Computed values

Calculations on InGaZnO4 (R3m) with Ta on 25% of the Zn sites (3.1×10²¹ cm⁻³) (crystal with Ga and Zn in separate layers, periodic array of neutral dopants, at the undoped r2SCAN lattice, site symmetry m, no spin-orbit coupling) with LAK on r2SCAN geometries (remark: the same calculation in HSE06 missed its lab check; another form is close in energy, and other methods may prefer it; the mass is rough, as the band is strongly mixed) yield an electron optical mass of 0.846 m_e and a plasma energy E<sub>p</sub> without background dielectric screening of 3.16 eV.
With HSE, we obtain for an O vacancy (charge +1; the missing O was bonded to 2 Ga and 1 Zn; nearest metals Ga at 1.8 Å, Ga at 1.9 Å, Zn at 2.1 Å, Ga at 3.2 Å and In at 3.5 Å) in amorphous indium gallium zinc oxide with an atomic ratio of In:Ga:Zn = 10:1:1 (remark: not checked against measurements; a learned potential made the glass; it may ionize in a larger cell) an energy with respect to the mean of the two adjacent charge states (positive means this state is never stable) of 1.38 eV.
With TASK, we obtain for B2 AgCd (remark: not checked against measurements; the lattice has imaginary phonons at 295 K in one or more functionals) a S<sub>F</sub>, summed over both spins of 33.9 Å⁻², a mean Fermi velocity v<sub>F</sub> of 17.2 ×10⁵ m/s and a N(E<sub>F</sub>) of 0.231 states/(eV atom).
With ωB97M-V//ωB97X-D3(BJ), we obtain for the gas-phase dissociative electron attachment e⁻ + Sc(SiH3)3 → Sc(SiH3)2 + SiH3⁻ (remark: not checked against measurements) a thermodynamic threshold energy at 0 K of 0.70 eV.
With r2SCAN+rVV10 on rev-vdW-DF2 geometries, we obtain for an ordered monolayer of the aminosilane C16H21NSi (O-H* + R-SiMe2(NMe2) → O-SiMe2R* + HNMe2, R = biphenyl-4-yl) on α-quartz SiO<sub>2</sub>(0001) surface with a geminal silanol density of 9.7 nm⁻² (2.44 molecules per nm², 2 per cell) (remark: this kind of calculation missed its lab check; such changes were mostly too negative; includes a rearrangement of the surface) a coating-induced work function change Δφ from the vacuum level shift under flat-band conditions of -0.46 eV.
With PBE0-D3(BJ)//ωB97X-D3(BJ), we obtain for the dissociation of FeO<sub>2</sub> into FeO and O in the gas phase (remark: not checked against measurements; a ground state's spin is unsure) an energy required to break the bond at T = 0 K of 3.75 eV.
Calculations on a Ga atom (neighbours O at 1.83, 1.85 and 1.88 Å; nearest metal Zn at 2.68 Å; 3.48 Å from the defect) with the most spin in its sphere at an O vacancy holding one H (charge 0; as H on metal; the missing O was bonded to 2 Ga and 2 Zn; nearest metals Ga at 1.8 Å, Zn at 2.6 Å, Zn at 2.8 Å, Zn at 3.3 Å and Ga at 3.4 Å) in amorphous Ga-Zn-O with Ga:Zn = 1:2 with HSE06 on r2SCAN geometries (remark: not checked against measurements; a learned potential made the glass; this method's Ga and In couplings were 30 to 70% too small in two measured radicals; the isotropic part lacks core polarization; this form is never the stable one in HSE06) yield a Fermi contact term of the ⁶⁹Ga nucleus of 1528 MHz, a smallest-magnitude principal component of the ⁶⁹Ga HFC tensor of 1453 MHz, a ⁶⁹Ga HFC tensor principal value of intermediate magnitude of 1455 MHz and a largest-magnitude ⁶⁹Ga A-tensor principal component of 1677 MHz.
Calculations on a Cl atom (bonded to Al, and to Ga of the surface) of intact adsorbed AlCl3 on amorphous InGaZnO<sub>4</sub> with 6.9 OH groups/nm² (coverage 0.86 per nm²) with HSE06 ΔSCF on r2SCAN+rVV10 geometries (remark: not checked against measurements; one small patch, and a learned potential made the glass; the surface is metastable, as it has a lower form; a bond of the surface opens) yield a ΔBE(Cl 2p3/2) vs. Cl bonded to Al in AlCl<sub>3</sub>(g) of -2.37 eV.
Calculations on B at an interstitial site (B<sub>i</sub>) in hexagonal lanthanum oxide (P-3m1) with r²SCAN (remark: the spin is unsure; a lower state may be missing) yield a number of unpaired electrons (q = +3) of 0.0, a number of unpaired electrons (q = -1) of 2, a number of unpaired electrons (q = -3) of 0.0 and a m<sub>loc</sub>(B), q = -1, PAW-sphere projection of 0.41 μB.
Calculations on Si-O bond breaking by NH<sub>3</sub>(aq) in SiO<sub>2</sub> modeled as a Si(OSiH<sub>3</sub>)<sub>2</sub>F-OSiH<sub>3</sub> cluster (3 further explicit waters, etchant at 1 mol/L, associative path) with ωB97M-V/SMD//B3LYP-D4 (remark: this method missed its lab check) yield a gas-phase electronic energy term in the Gibbs free energy barrier ΔG‡ at 25 °C of 6.5 kJ mol⁻¹, a contribution of implicit solvation to the free energy of activation at 25 °C of -14.5 kJ mol⁻¹, a ZPE correction to the activation free energy at 25 °C of 12.0 kJ mol⁻¹, a finite-temperature enthalpy correction to the Gibbs free energy barrier (without ZPVE) at 25 °C of -13.1 kJ mol⁻¹ and an activation entropy term −TΔS‡ at 25 °C of 87.6 kJ mol⁻¹.
With ωB97M-V//r2SCAN+rVV10, we obtain for the reaction O-[C3H9Si]* + HfCp2Me2 → O-Hf(C5H5)2Me* + [C3H9Si]Me (HfCp2Me2 = bis(cyclopentadienyl)dimethylhafnium) at a full inhibitor layer of (dimethylamino)trimethylsilane (bound by SiMe3(NMe2) + H* → SiC3H9* + C2H7N; 2.5 per nm²) on amorphous HfO<sub>2</sub> with 6.7 OH/nm² (1.19 nm² cell) (remark: not checked against measurements; from a constrained structure, not a true saddle; one patch of a glass that a learned potential made) a ΔE<sub>TS</sub> (vs. separated reactants) of 2.87 eV and an activation energy from the adsorbed state of 3.76 eV.
With PBEsol on r2SCAN geometries, we obtain for substitutional Ga solute on the Zn site at a coherent (111) twin boundary in zinc selenide (F-43m) (a rotation twin, charge +1) (remark: not checked against measurements) a dopant segregation energy at the site closest to the fault plane, taken from the side of the polar fault with the lower dopant energy, negative values meaning segregation is favored of 0.005 eV and a minimum segregation energy over sites near the planar fault, for the side of the polar fault on which the defect has the lower energy, negative if bound to the fault of -0.003 eV.
Calculations on an O atom (of a hydroxyl; neighbours In at 2.12 Å (which has 6 O), In at 2.20 Å (6 O), In at 2.38 Å (6 O); H at 0.984 Å; 0.98 Å from the defect) at interstitial H (charge +1; as a hydroxyl; nearest metals In at 2.7 Å, In at 2.7 Å, In at 2.8 Å, In at 3.0 Å and In at 3.1 Å) in amorphous In-Ga-Zn oxide (In:Ga:Zn = 4:1:1) with r2SCAN with a full core hole (remark: such values missed their lab check; a learned potential made the glass; the structure isn't a minimum in HSE06; includes a lasting rearrangement of the glass) yield a ΔE<sub>onset</sub> (O K-edge XAS, relative to the same atom without the defect) of 1.90 eV and an O K-edge XAS centroid shift vs. the same atom in the defect-free structure of 1.27 eV.
With detailed balance with unit sticking on optB88-vdW//rev-vdW-DF2, we obtain for the CH<sub>3</sub>/Ru(10-11) adsorption system (remark: the same calculation in rev-vdW-DF2 missed its lab check on binding energies) a log10 k<sub>des</sub>(200 °C) in s⁻¹ of -9.4, a log10 k<sub>des</sub>(300 °C) in s⁻¹ of -4.9 and a log10 k<sub>des</sub>(400 °C) in s⁻¹ of -1.8.
Calculations on the P21/c monoclinic phase of ZrO<sub>2</sub> with Si dopants occupying 6.25% of cation sites (stress-free, one quasi-random Zr30Si2O64 cell) with r2SCAN+rVV10 yield a CN_eff(Si) of 4.0, a mean bond length around Si of 1.667 Å, a CN_eff(Zr) of 6.5, a mean bond length around Zr of 2.133 Å, a CN_eff(O) of 3.1 and a mean bond length around O of 2.077 Å.
Calculations on the reaction Ti(CH3)Cl3* + Al* → Ti(CH3)Cl2* + AlCl* on Al-terminated γ-TiAl(110) with harmonic transition-state theory on r2SCAN+rVV10//rev-vdW-DF2 (remark: the same calculation in rev-vdW-DF2 missed its lab check on barriers; the energy of spin polarization is rev-vdW-DF2's; the slab's lower magnetic state isn't used) yield a common logarithm of the rate constant of the back reaction in s⁻¹ per site, at 300 °C and unit coverages of 5.8.
Calculations on decomposition of adsorbed Al(CH<sub>3</sub>)<sub>2</sub> to adsorbed Al(CH<sub>3</sub>) and adsorbed CH<sub>3</sub> on the Rh(111) surface with r2SCAN+rVV10//rev-vdW-DF2 (remark: the same calculation in rev-vdW-DF2 missed its lab check; no saddle was found on the path; the slab's lower magnetic state isn't used) yield a proposed-path barrier height above the adsorbed initial state of 0.01 eV.
With r²SCAN, we obtain for tetragonal (P42/nmc) ZrO2 with Ca on 3.12% of the cation sites and compensating vacancies on 1.56% of the O sites (clamped to the polar phase's (111) plane at -2% biaxial strain, in its own lowest orientation, one quasi-random Zr31CaO63 cell) (remark: not checked against measurements) a pseudocubic lattice parameter, shortest axis of 5.096 Å, a middle pseudocubic lattice parameter of 5.097 Å and a longest edge of the pseudocubic cell of 5.230 Å.
Calculations on CH<sub>3</sub>N(C)CH<sub>3</sub> on Al/Ni-terminated NiAl(110) with r2SCAN+rVV10//rev-vdW-DF2 (remark: the same calculation in rev-vdW-DF2 missed its lab check) yield a reaction energy to form it from the gases CH<sub>4</sub>, NH<sub>3</sub> and H<sub>2</sub> of 3.53 eV.
With r²SCAN, we obtain for GaAs (F-43m) with 6.25% of the Ga atoms replaced by Be (1.4×10²¹ cm⁻³) (periodic array of neutral dopants, at the undoped r2SCAN lattice, no spin-orbit coupling) (remark: not checked against measurements) a Fermi-surface band velocity as a fraction of the undoped band's, corrected for folding by the dopant superlattice of 0.98, a spectral weight of the band crossing E<sub>F</sub> after unfolding of 98 %, a Be band character at E<sub>F</sub> of 1.5 % and a contribution of the replaced host atom to the band at the Fermi surface before doping of 1.8 %.
Calculations on the transition state of the gas-phase protolysis PtCl2(CO)2 + HI → PtClI(CO)2 + HCl (singlet path) with ωB97X-D3(BJ) yield a forming H–Cl bond length of 1.53 Å and a Mayer's bond order for the nascent hydrogen-chlorine bond of 0.47.
Calculations on gaseous Al(iPr)3 (name: triisopropylaluminium) with r2SCAN-D4//ωB97X-D3(BJ) (remark: this method's mean absolute error is over its lab check's limit) yield a vertical IE of 7.90 eV.
With r²SCAN, we obtain for He_i at the I2 fault lying in the (0001) plane in aluminum nitride (P6<sub>3</sub>mc) (charge 0) a Q<sub>Bader</sub>(He), lowest-energy fault site of -0.12 e, a distance between helium and its closest atom at the energetically most favorable site in the fault of 1.922 Å, a QTAIM charge of He at a site remote from the fault of -0.11 e, a distance between He and its closest neighboring atom, far from the fault of 1.992 Å and a relaxation volume at a bulk-like site far from the fault plane of 3.1 Å^3.
With B3LYP-D4/C-PCM, we obtain for TS2 (W–O bond cleavage, WO<sub>3</sub> model cluster WO<sub>2</sub>(OH)-OWO<sub>2</sub>OH, aqueous HF + H<sub>3</sub>O⁺ etchant) (3 further explicit waters, etchant at 1 mol/L, its parts already together, a path on which the metal first binds the new group; at this point: H transfer) a W–O(leaving group) distance of 1.963 Å and an imag. freq. (abs. value) of 570 cm⁻¹.